{"compound": "hydroxylated bixbyite Y2O3(111), with 3.1 bridging OH per nm², after adsorbing 2.1 HF per nm²", "system": "1.94 nm² cell", "method": "HSE06//r²SCAN+rVV10", "modification-induced vacuum level shift, measured against the potential deep inside the slab [eV]": -0.62}
{"compound": "amorphous In-Ga mixed oxide with a molar In-to-Ga ratio of 1:5", "system": "Ga atom (bonded to 5 O; 3.75 Å from the defect) at an O vacancy (charge +2; the missing O was bonded to 1 In and 3 Ga; nearest metals In at 2.0 Å, Ga at 2.2 Å, Ga at 2.4 Å, Ga at 2.8 Å and Ga at 3.3 Å)", "method": "LAK on r²SCAN geometries", "remark": "such values missed their lab check; a learned potential made the glass; includes a lasting rearrangement of the glass", "C_Q (e²qQ/h) of ⁷¹Ga [MHz]": -21.9}